crystal & space group & system & functional & remark & result \\
\hline
(N2)_i in amorphous In–Ga–Zn–O (In:Ga:Zn = 5:1:3) & - & next to a cavity, relaxed structure at charge 0: N2 molecule bound to Zn through one N at 2.48 Å, other N not metal-bound, E_F at CBM, vs. N2(g) & DFT-r2SCAN & a learned potential made the glass; not checked against measurements; without dispersion; one site in one model & E_form, charge state 0 0.70 eV \\
Rh & Fm-3m, No. 225 & freestanding nanowire (growth direction [110], diameter 0.63 nm), 6-atom repeat unit & DFT-r2SCAN & magnetic here, unlike the bulk, perhaps spuriously & average bond length change upon relaxation from the ideal cut -2.6 %; largest center-to-center distance between atoms across the nanowire 5.5 Å \\
AlN in the wurtzite structure & - & (0001)-oriented film, -1% biaxial strain & r2SCAN+rVV10 & not checked against measurements & piezoelectrically stiffened longitudinal sound velocity along the c axis 11.45 km s⁻¹ \\
alpha-quartz SiO2 & - & Pt_i center, charge-state-specific ground-state geometry & DD-r2SCAN & the supercell may bias an open shell's anisotropy; not checked against measurements & P_min (q = +1, E_F at VBM), lowest principal value of the elastic dipole tensor P_ij (P > 0 for expansion) 2.1 eV; elastic dipole P_mid (intermediate eigenvalue, positive for outward expansion of the crystal), charge +1, E_F = VBM 3.2 eV; largest principal value of the elastic dipole tensor in charge state +1 with the Fermi level at the VBM (positive for lattice expansion) 6.8 eV \\
a 3-layer stack of WS2 in AbA BcB CaC stacking & - & sites lettered from the bottom, anions in capitals, doped by two symmetric gates, carriers at 300 K, atoms held fixed, steps are vacuum above minus below, each extrapolated to the plane midway between the outermost atoms & DFT (LDA) & the same calculation in r2SCAN+rVV10 missed its lab check & potential step ΔV at 3×10¹³ cm⁻² electron doping -60.9 mV \\
amorphous-phase Al2O3, θ(F) = 7.2 nm⁻² & - & ligand transfer F* + BCl3 → Cl* + BFCl2, which hands Cl to a top Al atom (originally bonded to 2 O and 2 F), 1.11 nm² surface cell & transition-state theory on r2SCAN+rVV10 & this method missed its lab check on barriers; a barrierless path may exist; a lower path may exist; one patch of a glass that a learned potential made; the surface is metastable, as it has a lower form & log10(rate/s⁻¹) per free site, from the gas at 1 Torr and 150 °C 4.2; log10(rate/s⁻¹) per free site, from the gas at 1 Torr and 250 °C 3.7; log10(rate/s⁻¹) per free site, from the gas at 1 Torr and 350 °C 3.3; log10(k/s⁻¹) from the adsorbed state at 150 °C 9.6; log10(k/s⁻¹) from the adsorbed state at 250 °C 10.1; log10(k/s⁻¹) from the adsorbed state at 350 °C 10.4 \\
one Ar atom on free-standing monolayer h-BN with a ten-atom hole (two fused rings) whose 8 rim atoms each carry one H & - & the relaxed defect's two sides differ, and one is called the upper & r2SCAN+rVV10 & r2SCAN+rVV10 missed its lab check on the few such cases measured & permeation TS energy (gas-phase reference) 0.238 eV; adsorption energy (in its physisorption well on the upper side, negative if bound) -0.107 eV; barrier to pass through the sheet from its physisorption well on the upper side 0.34 eV \\
the reaction CH3OH* → CH3O* + H* on Mo(110) precovered with 2.3 (Cp) per nm² & - & 1.75 nm² cell & harmonic transition-state theory on optB88-vdW//rev-vdW-DF2 & the same calculation in rev-vdW-DF2 missed its lab check on clean surfaces' barriers; the barrier may be too high, as the path starts above the reactants' lowest state & log₁₀ of the forward rate constant k_f (s⁻¹) at 200 °C 9.8; log₁₀ of the forward rate constant k_f (s⁻¹) at 300 °C 10.4; log₁₀ of the forward rate constant k_f (s⁻¹) at 400 °C 10.8; log10 of the reverse rate constant in s⁻¹ at 300 °C, per site at unit coverages -3.7 \\
amorphous InGaZnO4 with a low mass density of 5.24 g cm⁻³ & - & O atom (bonded to 1 In, 1 Ga and 2 Zn; to 1 Ga and 2 Zn without the defect; 2.15 Å from the defect) at an O vacancy (charge 0; the missing O was bonded to 2 Ga and 1 Zn; nearest metals Ga at 1.5 Å, Ga at 1.6 Å, Zn at 1.9 Å, Zn at 3.1 Å and Ga at 3.7 Å) & LAK on r2SCAN geometries & such values missed their lab check; a learned potential made the glass & NQCC C_Q for ¹⁷O 3.00 MHz \\
hydroxyl-terminated wurtzite ZnO(0001) with bridging OH at a surface density of 5.6 nm⁻² & - & C atom (bonded to 2 H, O and C) of intact adsorbed EtOH, coverage = 0.92/nm2 & r2SCAN on r2SCAN+rVV10 geometries & the slab has an unscreened polarization field; at best metastable, as a reacted form is lower; a bond of the surface opens & Bader atomic charge q(C) in the electronic ground state 0.49 e; atoms-in-molecules (AIM) charge on C with the core vacancy present and its charge counted -0.57 e; core-hole-induced increase in the adsorbate's Bader electron count (overestimates CT) 0.16 \\
3C-SiC & F-43m, No. 216 & O_C center, q = +1, 1 unpaired spin, defect density 1e20 cm⁻³, without phonon-carrier scattering & r2SCAN + T-matrix and Boltzmann transport & this method missed its lab check on dopants that give free carriers; the defect's scattering is probably a little low; leaves out scattering by the defect's spin or reorientation & reduction in lattice thermal conductivity at 300 K 47 %; increase in inverse thermal conductivity at 300 K 1.7 m K/kW \\
ZnTe & F-43m & W on Zn's site & DFT-HSE06 & - & W–Te nearest-neighbour bond length for charge -1 2.71 Å; magnitude of the W displacement from its lattice site for defect charge -1 0.05 Å \\
amorphous InGaO_x (In/Ga = 1/1) & - & In atom (bonded to 5 O and 1 H; to 6 O without the defect; 2.01 Å from the defect) at an O vacancy holding one H (charge +1; as H on metal; the missing O was bonded to 1 In and 2 Ga; nearest metals Ga at 1.7 Å, In at 2.2 Å, Ga at 2.8 Å, In at 3.4 Å and Ga at 3.6 Å) & LAK on r2SCAN geometries & such values missed their lab check, which had only other elements; a learned potential made the glass; includes a lasting rearrangement of the glass & indium-115 quadrupolar coupling C_Q -195 MHz \\
an adlayer of NH3 on Cu(111) & - & 0.9 nm² cell & rev-vdW-DF2 & at best metastable in rev-vdW-DF2 & mean adsorption energy (per adsorbate, negative for favorable adsorption) at a surface density of 5.5 nm⁻² -0.37 eV \\
Fe single atom + V_S(top) in free-standing 1T-ZrS2 monolayer & - & adsorption site on approach from below & r2SCAN+rVV10 & - & net atomic charge of Fe from Bader analysis 0.38 e; Hirshfeld spin moment of Fe 2.36 Bohr magnetons; total spin magnetic moment 2 Bohr magnetons; minimum Fe–S separation 2.20 Å; minimum Fe–Zr separation 2.78 Å \\
clean bixbyite In2O3(111) & - & ligand transfer O* + Hhfac → O-H* + hfac*, which hands hfac to a top In atom (originally bonded to 5 O), 1.78 nm² surface cell & RPBE//r2SCAN+rVV10 & not checked against measurements & binding energy of the reactant on the surface before reaction (negative if bound) 0.68 eV; reaction energy with the separated reactants as the zero of energy -0.63 eV; reaction energy (from the separated reactants to the product, in the surface's lowest form found) -0.18 eV \\